{"formula": "WMoO6", "sg": "Amm2", "case": "+3.38% shear strain between [010] and [001]", "xc": "vdW-DF-C09", "calculated smallest direct gap [eV]": 1.008}
{"formula": "cubic PbTiO3", "xc": "GGA-PBEsol", "calculated smallest direct gap [eV]": 1.558}
{"formula": "CdSe", "sg": "P3_221", "expt.": "CdSe (α, P63mc): band gap 1.74 eV (298 K)", "xc": "GW (G₀W₀@PBE)", "calculated smallest direct gap [eV]": 1.134}
{"formula": "HfSiC2", "sg": "P3m1", "xc": "GW (G₀W₀@PBE)", "calculated smallest direct gap [eV]": 1.783}